Computed values

Pt2Ga2Al (P-3m1), Sn on the Ga site (Sn_Ga), 1 of 18 replaced
functional: GGA-PBEsol
density of states within about 0.4 eV of the Fermi energy: 0.201 states/eV per atom

cerous sulfide (Ce2S3) (Pnma)
functional: r²SCAN
remark: doubtful: it includes the strain energy of another functional's geometry
enthalpy of formation: -2.4 eV/atom
lab value: Ce2S3 (phase not stated): formation enthalpy = -284 kcal/mol (298 K)